Calculated properties

product-side complex on the gas-phase ligand-exchange pathway from TaH(CH$_3$)$_3$Cl + SiH$_4$ to TaH$_2$(CH$_3$)$_3$ + SiH$_3$Cl, spin multiplicity 1
functional: ωB97X-D3(BJ)
Ta–Cl distance (bond broken in the reaction): 3.97 Å
tantalum-chlorine bond order from Mayer analysis for the bond that the reaction breaks: 0.06
Si–H distance (bond broken in the reaction): 1.74 Å
silicon-hydrogen bond order from Mayer analysis for the bond that the reaction breaks: 0.34
Ta–H distance (bond formed in the reaction): 1.81 Å
Ta-H MBO (bond formed on reaction): 0.59

the gas-phase protolysis TaCl5 + CH3C(O)OH → Ta(CH3C(O)O)Cl4 + HCl
functional: ωB97X-D3(BJ)
r(Ta–Cl) of the reacting bond in the first reactant: 2.27 Å
Mayer bond order (MBO) of the reactive Ta–Cl bond in the first reactant: 1.22
Hirshfeld stockholder charge of the first reactant's tantalum atom: 0.61 e
d(H–O) of the reacting bond in the second reactant: 0.97 Å
Mayer bond order of the reacting H-O bond in the second reactant: 0.95

gas-phase ligand exchange between Ta(CH3)3Cl2 and AlCl3 to form Ta(CH3)2Cl3 and Al(CH3)Cl2
functional: ωB97X-D3(BJ)
r_Ta–Cl (new bond in product 1): 2.32 Å
Mayer bond order between the newly bonded Ta and Cl atoms in the first product: 1.13
Hirshfeld partial charge on the Ta atom of the first product: 0.65 e
length of the newly formed Al–C bond in the second product: 1.93 Å
Mayer's bond order for the new aluminum-carbon bond in the second-listed product: 1.13
Hirshfeld charge on Al in the second product: 0.56 e